Computed values

MgHg$_{2}$Te$_{3}$ (Cc, No. 9), temperature: 300, mass of: Hg, mass: 65.4 | Boltzmann equation in r²SCAN+rVV10, with Hg's mass set to 65.4 | relative weight of four-phonon processes in the scattering of heat-conducting phonons at 300 K after changing the mass of one atomic species (r2SCAN Boltzmann transport): 38.5 % | mean free path above which phonons carry half of the heat at 300 K (Boltzmann transport equation, r²SCAN, altered mass for one element): 15.9 nm | lattice thermal conductivity along the a axis at 300 K from the Boltzmann transport equation in r2SCAN with the atomic mass of one element changed: 0.80 W/m-K | b-direction κ$_{ph}$ at 300 K from the Peierls–Boltzmann equation at the r²SCAN level, with one element assigned a different atomic mass: 0.75 W/m-K | lattice thermal conductivity along the c axis at 300 K (BTE, r2SCAN, one element's mass modified): 0.82 W/m-K